DFT results

We ran r²SCAN with HSE06 band edges on Rh incorporated on the Al sublattice (RhAl) in cubic ordered Ga₀.₈₇₅Al₀.₁₂₅As (F4̄3m) (atomically ordered alloy) (remark: a lower state may be missing) and found that its zero phonon line (hole capture at charge -1) is 0.88 eV, its relaxation energy (hole capture at charge -1) is 0.10 eV, its mean phonon energy (hole capture at charge -1) is 24 meV, its lower bound on the Huang Rhys factor (hole capture at charge -1) is 4.2, its classical barrier to nonradiative capture (hole capture at charge -1) is 1.46 eV and its emission width at 300 K (hole capture at charge -1) is 0.18 eV.
We ran r²SCAN with HSE06 band edges on Nb incorporated on the Y sublattice (NbY) in monoclinic Al₃YN₄ (Cm) (atomically ordered alloy) and found that its zero phonon line (hole capture at charge +1) is 2.70 eV, its relaxation energy (hole capture at charge +1) is 0.69 eV, its mean phonon energy (hole capture at charge +1) is 84 meV, its lower bound on the Huang Rhys factor (hole capture at charge +1) is 8.2, its classical barrier to nonradiative capture (hole capture at charge +1) is 1.47 eV and its emission width at 300 K (hole capture at charge +1) is 0.59 eV.
When Er incorporated on the Si sublattice (ErSi) in orthorhombic silicon carbodiimide nitride (Si₂CN₄) (Aea2) is calculated with DD-RSH-CAM (remark: this method missed its lab check on levels), the zero phonon line (electron capture at charge 0) is 5.77 eV, the relaxation energy (electron capture at charge 0) is 0.70 eV, the mean phonon energy (electron capture at charge 0) is 84 meV, the classical barrier to nonradiative capture (electron capture at charge 0) is 9.14 eV, the emission peak if radiative (electron capture at charge 0) is 5.07 eV and the emission width at 300 K (electron capture at charge 0) is 0.59 eV.
When Ta incorporated on the Ba sublattice (TaBa) in rhombohedral barium titanate is calculated with DFT-HSE06, the zero phonon line (hole capture at charge +2) is 3.28 eV, the relaxation energy (hole capture at charge +2) is 0.80 eV, the mean phonon energy (hole capture at charge +2) is 86 meV, the lower bound on the Huang Rhys factor (hole capture at charge +2) is 9.2, the classical barrier to nonradiative capture (hole capture at charge +2) is 1.93 eV and the emission peak if radiative (hole capture at charge +2) is 2.48 eV.
When O on P's site in GaAl3P4 (P-43m) (an ordered alloy) is calculated with DFT-HSE06 (remark: a charge may not be stable; this method missed its lab check on levels), the zero phonon line (hole capture at charge 0) is 1.65 eV, the relaxation energy (hole capture at charge 0) is 0.55 eV, the mean phonon energy (hole capture at charge 0) is 33 meV, the lower bound on the Huang Rhys factor (hole capture at charge 0) is 16.5, the classical barrier to nonradiative capture (hole capture at charge 0) is 0.55 eV and the emission peak if radiative (hole capture at charge 0) is 1.10 eV.
When Ni incorporated on the Ge sublattice (NiGe) in rutile germanium dioxide is calculated with DD-RSH-CAM (remark: this method missed its lab check on levels), the zero phonon line (hole capture at charge -2) is 2.83 eV, the relaxation energy (hole capture at charge -2) is 0.90 eV, the mean phonon energy (hole capture at charge -2) is 90 meV, the lower bound on the Huang Rhys factor (hole capture at charge -2) is 10.0, the classical barrier to nonradiative capture (hole capture at charge -2) is 1.04 eV and the emission peak if radiative (hole capture at charge -2) is 1.93 eV.
We ran DD-RSH-CAM on Be incorporated on the Si sublattice (BeSi) in zircon-type hafnium silicate and found that its zero phonon line (electron capture at charge -1) is 5.85 eV, its relaxation energy (electron capture at charge -1) is 1.70 eV, its mean phonon energy (electron capture at charge -1) is 63 meV, its lower bound on the Huang Rhys factor (electron capture at charge -1) is 26.8, its classical barrier to nonradiative capture (electron capture at charge -1) is 2.54 eV and its emission peak if radiative (electron capture at charge -1) is 4.15 eV.
We ran r²SCAN+rVV10 with HSE06 band edges + a polaron self-interaction correction on Au on Mg's site in MgZnSe2 (P-4m2) (an ordered alloy) (remark: this method missed its lab check on levels) and found that its zero phonon line (electron capture at charge 0) is 1.50 eV, its relaxation energy (electron capture at charge 0) is 0.25 eV, its mean phonon energy (electron capture at charge 0) is 28 meV, its lower bound on the Huang Rhys factor (electron capture at charge 0) is 8.9, its classical barrier to nonradiative capture (electron capture at charge 0) is 1.60 eV and its emission width at 300 K (electron capture at charge 0) is 0.28 eV.
We ran DD-RSH-CAM on Ce incorporated on the Sr sublattice (CeSr) in Aurivillius-phase strontium bismuth tantalate (Cmc2₁) (remark: not checked against measurements) and found that its zero phonon line (electron capture at charge +2) is 2.44 eV, its relaxation energy (electron capture at charge +2) is 1.30 eV, its mean phonon energy (electron capture at charge +2) is 67 meV, its lower bound on the Huang Rhys factor (electron capture at charge +2) is 19.5, its classical barrier to nonradiative capture (electron capture at charge +2) is 0.25 eV and its emission peak if radiative (electron capture at charge +2) is 1.14 eV.
We ran r²SCAN with HSE06 band edges on Ta in an interstitial position (Taᵢ) in cubic ordered AlSb₀.₁₂₅As₀.₈₇₅ (F4̄3m) (atomically ordered alloy) (remark: a lower state may be missing) and found that its zero phonon line (hole capture at charge +1) is 0.90 eV, its relaxation energy (hole capture at charge +1) is 0.16 eV, its mean phonon energy (hole capture at charge +1) is 38 meV, its lower bound on the Huang Rhys factor (hole capture at charge +1) is 4.4, its classical barrier to nonradiative capture (hole capture at charge +1) is 0.82 eV and its emission width at 300 K (hole capture at charge +1) is 0.23 eV.
When Ba incorporated on the Al sublattice (BaAl) in monoclinic Al₇BN₈ (Cm) (ordered alloy, Wyckoff position 4b, coordinated by 4 N at an average distance of 1.90 Å) is calculated with DFT-HSE06 (remark: a lower state may be missing; not checked against measurements), the zero phonon line (electron capture at charge 0) is 3.57 eV, the relaxation energy (electron capture at charge 0) is 0.77 eV, the mean phonon energy (electron capture at charge 0) is 77 meV, the lower bound on the Huang Rhys factor (electron capture at charge 0) is 10.0, the classical barrier to nonradiative capture (electron capture at charge 0) is 2.54 eV and the emission peak if radiative (electron capture at charge 0) is 2.80 eV.
When Bi incorporated on the In sublattice (BiIn) in cubic ordered In₀.₂₅Al₀.₇₅P (P4̄3m) (atomically ordered alloy) is calculated with DD-RSH-CAM, the zero phonon line (hole capture at charge 0) is 1.40 eV, the relaxation energy (hole capture at charge 0) is 0.16 eV, the mean phonon energy (hole capture at charge 0) is 43 meV, the lower bound on the Huang Rhys factor (hole capture at charge 0) is 3.8, the classical barrier to nonradiative capture (hole capture at charge 0) is 2.34 eV and the emission peak if radiative (hole capture at charge 0) is 1.23 eV.